Simulation summary

Q: What does MACE-MPA-0 (machine-learned potential) give for Co4Ni4AsP3 in I4mm?
A: The maximum phonon frequency at Γ (simulation cell) is 449.6 cm^-1 and the ΔH_mix relative to CoNiP (P4/nmm) and CoNiAs (P4/nmm) is 5.369 meV atom⁻¹.

Task: estimate the DFT-LDA result for ordered In0.375Ga0.625P in P3m1.
Answer: calculated band gap Eg 0.54 eV

Q: What does r2SCAN meta-GGA give for Ga2AlInAs3Sb in Cm ((100) in-plane biaxial strain of +1%) (remark: without LO-TO splitting)?
A: The maximum zone-center phonon frequency (no LO-TO splitting) is 345 cm^-1.

Experimentally, unstrained MgSiN2 (Pna21) has a band gap of 5.6 eV (X-ray emission and absorption).
Task: estimate the GAM result for chalcopyrite MgSiN2 in I-42d (+3% uniaxial strain along [110]).
Answer: calculated band gap Eg 3.81 eV

Q: What does r2SCAN meta-GGA give for Mg2Si2PSbAs2 in C2 (-1.5% biaxial strain in the (001) plane) (remark: doubtful)?
A: The relative permittivity εr (electronic contribution, averaged over directions) is 9.253 and the static refractive index n(0) averaged over directions is 3.042.

Task: estimate the HSE06 hybrid DFT result for InGaAl3As5 in Imm2.
Answer: CBM effective mass 0.11 m_e

Q: What does DFT (PBEsol) give for Sr2CuSi in R3m?
A: The C33 is 40.59 GPa, the C44 is 4.09 GPa, the intraband plasma frequency ωp (isotropic average) is 2.883 eV, the intraband plasma energy for polarisation parallel to the basal plane is 3.492 eV, the c-axis unscreened plasma energy is 0.744 eV and the orientation-averaged ρλ product is 22.98 10⁻¹⁶ Ω m².

Task: estimate the SOGGA result for ScRh3B2 in P6/mmm (remark: without LO-TO splitting).
Answer: maximum zone-center phonon frequency (no LO-TO splitting) 671 cm^-1